Computed values

DFT (PBEsol) gives N2YZr (space group R-3m, rhombohedral) (remark: without LO-TO splitting) a top zone-centre optical mode of 546 cm-1.